Calculated properties

MACE-MPA-0 (machine-learned potential) predicts that neutral V_P in AlB2N2P (Imm2) (30-atom simulation cell, with respect to the elemental phases) has an E_form of 0.95 eV.
DFT-PBEsol gives O_N (site 2 of 2) in beta-Si3N4 (P6_3/m) (x_O = 3.12%) an a-axis lattice constant of 7.617 Å, a c-axis length of 2.930 Å, an average bond length at the dopant site (3 nearest neighbors) of 1.803 Å and a volumetric strain based on volume per atom of 0.339 %.